Simulation summary

Formula  Space group  System  Method  Remark  Result
ordered La4AlSbSe0.5S1.5  C2/m, no. 12  -  DFT-PBEsol  -  ΔE_f -1.37 eV/atom
Mo6PtAg  Pm-3  neutral Pt vacancy, 32-atom cell  HSE12s  -  DOS within ~0.4 eV of E_F 0.713 states/eV per atom
RuRh3  Pm-3m, no. 221  -  r2SCAN+SOC  doubtful: it includes the strain energy of another functional's geometry  ΔE_f 0.04 eV/atom
ordered Hg0.4Zn0.6S  Imm2, no. 44  (100) facet, 3.9 Å film  DFT-r2SCAN  -  IP 6.17 eV
Ga5AlN3Sb3  Cm, no. 8  (010) facet, 5.6 Å film  TASK  -  IP 5.08 eV
ordered AlP0.25As0.5Sb0.25  I-42m, no. 121  (100) facet, 14.4 Å film  DFT (LDA)  -  electron affinity 4.89 eV
SrCuTaS4  P2_1/m, no. 11  -  DFT-PBEsol  -  cell parameter a 5.614 angstrom; lattice parameter b 8.341 angstrom; c 7.591 angstrom
HfZrCoSi2  I-4m2, no. 119  -  optB86b-vdW  -  net spin moment 0.20 μB/atom
Cs2AgNbS4  Fddd, no. 70  (010) facet, 10.6 Å film  DFT-HSE06  -  calculated E_g (direct) 2.517 eV
ScV2Ga4  I4/mmm, no. 139  -  DFT-HSE06  doubtful: it includes the strain energy of another functional's geometry  ΔE_f -0.50 eV/atom
Y6GaSn2  P-62m, no. 189  (10-10) facet, 14.2 Å film  DFT-PBEsol  -  DOS within ~0.2 eV of E_F 1.600 states/eV per atom
rock-salt indium arsenide  Fm-3m, no. 225  Ag substituting for In, 1 in 16  TM  -  DOS within ~0.4 eV of E_F 0.505 states/eV per atom